Calculated properties

Q: What does r2SCAN give for LiCu (space group Fd-3m)?
A: The mean energy of a set of vacancies is 0.51 eV.

Q: What does r2SCAN give for TaRh (space group P4/mmm)?
A: The mean energy of a set of vacancies is 2.22 eV.

Task: estimate the r2SCAN result for L12 Fe3Ga.
Answer: mean energy of a set of vacancies 1.81 eV

Q: What does r2SCAN give for LaPm2Si4 (space group Immm)?
A: The mean energy of a set of vacancies is 1.49 eV.